We ran HISS + transition-state theory with a kT/h prefactor on an O vacancy near the SiO2/Si0.75Ge0.25(001) interface, with Si0.75Ge0.25 strained to Si (2.0 Å into the amorphous SiO2 from interface 1, total charge +1, reaction: among the atoms of Si-H-Si, a step that breaks Si-H and forms Si-Si and O-H) (remark: one path at one site in one model; a more direct path may be much lower; not checked against measurements) and found that its base-10 logarithm of the zero-point-corrected forward rate in s⁻¹ at 125 °C is -24.2 and its base-10 logarithm of the zero-point-corrected forward rate in s⁻¹ at 400 °C is -8.8.
When a Si dangling bond (backed by three Si, a centre of the Pb family) near the interface of Si(001) surface covered with SiO2 (0.9 Å into the Si from interface 1, total charge 0, reaction: Si-F + H2O → Si-OH + HF) is calculated with HSE06 + transition-state theory with a kT/h prefactor (remark: one path at one site in one model; the reactants have a lower arrangement; not checked against measurements), the base-10 logarithm of the zero-point-corrected forward rate in s⁻¹ at 125 °C is 3.3 and the base-10 logarithm of the zero-point-corrected forward rate in s⁻¹ at 400 °C is 7.5.
When a Ge dangling bond (backed by three O) near the interface of GeO2 on Ge(001) (3.7 Å into the amorphous GeO2 from interface 2, total charge 0, reaction: Ge-Cl + H2O → Ge-OH + HCl) is calculated with r²SCAN + transition-state theory with a kT/h prefactor (remark: one path at one site in one model; an end point may not be fully relaxed; not checked against measurements), the base-10 logarithm of the zero-point-corrected forward rate in s⁻¹ at 125 °C is 6.5, the base-10 logarithm of the zero-point-corrected forward rate in s⁻¹ at 400 °C is 9.3, the zero-point-corrected log10 of the reverse reaction rate in s⁻¹ at 125 °C is 1.4 and the zero-point-corrected log10 of the reverse reaction rate in s⁻¹ at 400 °C is 6.3.
We ran RPBE + transition-state theory with a kT/h prefactor on a Si DB backed by three Si atoms near the Si(001)/HfSiO4 interface (0.6 Å into the Si from interface 1, the upper (001) face of Si against HfSiO4, total charge 0, reaction: Si-H → bare Si + H on a nearby anion) (remark: one path at one site in one model; the same calculation in HSE06 missed its lab check) and found that its base-10 logarithm of the zero-point-corrected forward rate in s⁻¹ at 125 °C is -8.1 and its base-10 logarithm of the zero-point-corrected forward rate in s⁻¹ at 400 °C is 0.7.
We ran RPBE + transition-state theory with a kT/h prefactor on V_O near the SiO2/4H-SiC interface, polar (0001) and (000-1) faces (3.1 Å into the amorphous SiO2 from interface 1, the Si face, (0001), of 4H-SiC against SiO2, total charge 0, reaction: Si-Si + a free H atom → Si• + H-Si, or a bridge of H) (remark: one path at one site in one model; the reactants have a lower arrangement; not checked against measurements) and found that its base-10 logarithm of the zero-point-corrected forward rate in s⁻¹ at 125 °C is 7.5 and its base-10 logarithm of the zero-point-corrected forward rate in s⁻¹ at 400 °C is 10.0.
We ran HSE06 + transition-state theory with a kT/h prefactor on a dangling bond on an As atom bonded to one Al, one Ga and one In, near the interface of Al2O3 with As-terminated In0.5Ga0.5As(001) (1.1 Å into the In0.5Ga0.5As from interface 1, the upper As-terminated (001) face of In0.5Ga0.5As against Al2O3, total charge 0, reaction: As-H + H′2 → As-H′ + HH′) (remark: one path at one site in one model; an end point may not be fully relaxed; more than one step, with one saddle converged; not checked against measurements) and found that its base-10 logarithm of the zero-point-corrected forward rate in s⁻¹ at 125 °C is 3.7, its base-10 logarithm of the zero-point-corrected forward rate in s⁻¹ at 400 °C is 7.7, its zero-point-corrected log10 of the reverse reaction rate in s⁻¹ at 125 °C is 3.7 and its zero-point-corrected log10 of the reverse reaction rate in s⁻¹ at 400 °C is 7.7.
When near-interface oxygen vacancy in a-La2O3/a-HfO2 (2.3 Å into the amorphous La2O3 from interface 1, total charge +1, reaction: H in the O vacancy → the vacancy + H on a nearby anion) is calculated with HISS + transition-state theory with a kT/h prefactor (remark: one path at one site in one model; may include a change elsewhere in the stack; not checked against measurements), the base-10 logarithm of the zero-point-corrected forward rate in s⁻¹ at 125 °C is -14.4, the base-10 logarithm of the zero-point-corrected forward rate in s⁻¹ at 400 °C is -3.0, the zero-point-corrected log10 of the reverse reaction rate in s⁻¹ at 125 °C is 10.3 and the zero-point-corrected log10 of the reverse reaction rate in s⁻¹ at 400 °C is 11.6.
When a Si dangling bond (backed by two Si and one O) near the interface of HfO2 on Si(001) (0.4 Å into the Si from interface 1, the upper (001) face of Si against HfO2, total charge 0, reaction: Si-F + H2O → Si-OH + HF) is calculated with r²SCAN + transition-state theory with a kT/h prefactor (remark: one path at one site in one model; an end point may not be fully relaxed; more than one step, with one saddle converged; not checked against measurements), the base-10 logarithm of the zero-point-corrected forward rate in s⁻¹ at 125 °C is 4.6 and the base-10 logarithm of the zero-point-corrected forward rate in s⁻¹ at 400 °C is 8.2.
When a regular Si-Ge bond near the interface of SiO2 on Ge(001) (0.2 Å into the amorphous SiO2 from interface 2, total charge 0, reaction: Si-Ge + H2O → Si-OH + H-Ge) is calculated with HSE06 + transition-state theory with a kT/h prefactor (remark: one path at one site in one model; the bonds that change differ from those named; not checked against measurements), the base-10 logarithm of the zero-point-corrected forward rate in s⁻¹ at 125 °C is 1.2, the base-10 logarithm of the zero-point-corrected forward rate in s⁻¹ at 400 °C is 6.2, the zero-point-corrected log10 of the reverse reaction rate in s⁻¹ at 125 °C is 0.7 and the zero-point-corrected log10 of the reverse reaction rate in s⁻¹ at 400 °C is 5.9.
We ran HISS + transition-state theory with a kT/h prefactor on a host O atom near the interface of Si4O5N2 on Si(001) (0.5 Å into the amorphous Si4O5N2 from interface 2, total charge +1, reaction: H in a bond of the channel → H on the interface's O) (remark: one path at one site in one model; not checked against measurements) and found that its base-10 logarithm of the zero-point-corrected forward rate in s⁻¹ at 125 °C is -8.0, its base-10 logarithm of the zero-point-corrected forward rate in s⁻¹ at 400 °C is 0.7, its zero-point-corrected log10 of the reverse reaction rate in s⁻¹ at 125 °C is 0.1 and its zero-point-corrected log10 of the reverse reaction rate in s⁻¹ at 400 °C is 5.6.
When an N dangling bond (backed by two Si and one Ga) near the interface of Si3N4 on the polar faces of Al0.25Ga0.75N (1.4 Å into the amorphous Si3N4 from interface 1, the metal face, (0001), of Al0.25Ga0.75N against Si3N4, total charge 0, reaction: N-H + H′2 → N-H′ + HH′) is calculated with r²SCAN + transition-state theory with a kT/h prefactor (remark: one path at one site in one model; more than one step, with one saddle converged; not checked against measurements), the base-10 logarithm of the zero-point-corrected forward rate in s⁻¹ at 125 °C is -6.7, the base-10 logarithm of the zero-point-corrected forward rate in s⁻¹ at 400 °C is 1.6, the zero-point-corrected log10 of the reverse reaction rate in s⁻¹ at 125 °C is -6.7 and the zero-point-corrected log10 of the reverse reaction rate in s⁻¹ at 400 °C is 1.6.
We ran r²SCAN+rVV10 + transition-state theory with a kT/h prefactor on an O vacancy near the Al2O3/In-terminated InP(001) interface (0.1 Å into the amorphous Al2O3 from interface 1, the upper cation-terminated (001) face of InP against Al2O3, total charge 0, reaction: the O vacancy + H2 → 2 H on its cations) (remark: one path at one site in one model; not checked against measurements) and found that its base-10 logarithm of the zero-point-corrected forward rate in s⁻¹ at 125 °C is 2.6 and its base-10 logarithm of the zero-point-corrected forward rate in s⁻¹ at 400 °C is 7.1.